DFT results

r²SCAN-D4//ωB97X-D3(BJ) run on gaseous AlMe2(iBu), name: isobutyldimethylaluminium finished: adiabatic ionization energy = 7.92 eV